{"formula": "orthorhombic Ba4O3I2", "sg": "#72", "xc": "HSE06 hybrid DFT", "calculated minimum direct band gap [eV]": 4.11}
{"formula": "tetragonal Cu2Cd3Se4", "sg": "#115", "xc": "HSE06 hybrid DFT", "calculated minimum direct band gap [eV]": 0.32}
{"formula": "tetragonal CsNiCoF7", "sg": "#99", "xc": "r²SCAN+U", "calculated minimum direct band gap [eV]": 1.25}
{"formula": "cubic HeK2SiF6", "sg": "#225", "xc": "HSE06 hybrid DFT", "calculated minimum direct band gap [eV]": 10.39}
{"formula": "cubic CsMgNbO4", "sg": "#216", "xc": "HSE06 hybrid DFT", "calculated minimum direct band gap [eV]": 5.57}
{"formula": "monoclinic Bi2Ge5S8", "sg": "#8", "xc": "HSE06 hybrid DFT", "calculated minimum direct band gap [eV]": 1.63}
{"formula": "tetragonal MgZnPo2", "sg": "#122", "xc": "HSE06 hybrid DFT", "calculated minimum direct band gap [eV]": 1.14}
{"formula": "orthorhombic antiperovskite Ca3PN", "xc": "DFT (PBE)", "calculated minimum direct band gap [eV]": 1.27}